crystal; symmetry; functional; enthalpy of formation [eV/atom]
GeInSbSe; P3m1; rVV10; -0.19